Simulation summary

Compound	Space group	Method	Result
Ca2ZrSnO6	R3, #146	r2SCAN+SOC	valence spin splitting 1 meV; conduction spin splitting 0.00 meV
Ba3(CO3)Cl4	Pnma, #62	r2SCAN	electron density of states mass 1.9 m_e; effective density of conduction states at 300 K 6.4e+19 per cm³; distance to the next conduction band 0.19 eV; hole mass 4.9 m_e; hole density of states mass 11 m_e; effective density of valence states at 300 K 8.6e+20 per cm³